DFT results

Within r2SCAN meta-GGA, Hf2MoNbN4 [P-6m2, no. 187] is found to have a density of states within about 0.2 eV of the Fermi level of 0.404 states/eV per atom. Within DFT (PBEsol), Hf2Ta3NbC6 [Pm, no. 6] is found to have a theoretical band gap of 0.00 eV. Within revTPSS, Ge4Si [I-4m2, no. 119] is found to have a formation energy of 0.02 eV per atom. Within TPSS, MoSeTe [P6_3mc, no. 186] (remark: doubtful: it includes the strain energy of another functional's geometry) is found to have a formation energy of -0.45 eV per atom. Within rSCAN, Si4C3Ge [P3m1] (at 4.5 GPa) is found to have a density of states within about 0.2 eV of the Fermi level of 0.202 states/eV per atom. HfTiO4 [R-3m, no. 166] (at p = 5 GPa) was studied in DFT (PBEsol), where its volume equals 9.7 Å³ per atom. Si2GeO6 [C2, no. 5] (ε_biax = -3% in the (001) plane, all other strains zero) was studied in DFT (PBEsol), where its mean distance to the nearest neighbour equals 1.648 Å, its shortest distance from Ge to its first shell of neighbours equals 1.755 Å and its longest distance from Ge to its first shell of neighbours equals 1.759 Å. Within r2SCAN meta-GGA, MgCd2S3 [P6_3mc, no. 186] is found to have a lattice constant a of 4.116 Å, a lattice constant c of 20.04 Å, a density of 3.901 g/cm³, a mean distance to the nearest neighbour of 2.497 Å, a shortest distance from S to its first shell of neighbours of 2.448 Å and a longest distance from S to its first shell of neighbours of 2.552 Å. Within PET-OMAD-S+D3(BJ) (machine-learned potential), MgCdZn2Te4 [Pm, no. 6] (-1.5% (001) biaxial strain) is found to have a volume of 29.1 Å³ per atom. Within rigid-ion Morse (force field), SnGeO4 [Pmn2_1, no. 31] (-1.6% (001) biaxial strain) is found to have an energy relative to the unstrained cell of 6.901 meV/atom and a mean in-plane stress, positive in tension of -6.584 GPa. Within PET-OMat-S (machine-learned potential), Cd2SeTe [P-4m2, no. 115] is found to have a shear modulus (Hill average) of 14.18 GPa, a Young's modulus (Hill average) of 38.00 GPa and an energy relative to the R3m structure of -4.42 meV/atom. zinc-blende GaP [F-43m] was studied in DFT (PBE), where its static dielectric constant equals 12.9. In the lab, it shows a static permittivity of 11.1 (zincblende, 300 K). HfZrTi2O8 [Pmm2, no. 25] (+3% shear, axes [001] and [010]) was studied in r²SCAN+D3(BJ)-ATM, where its mean electron effective mass equals 0.80 electron masses. Sc2Ge2Te5 [P-3m1, no. 164] (uniaxial [1-100] strain of +1%) was studied in rev-vdW-DF2, where its volume equals 28.7 Å³ per atom. BiNbAs2I2 [Imm2] was studied in DFT (PBE) (remark: doubtful: it includes the strain energy of another functional's geometry), where its formation energy equals -0.21 eV per atom. MnCdTe2 [R3m, no. 160] was studied in LAK (remark: not the ground state), where its largest spin moment on one atom equals 4.404 μB.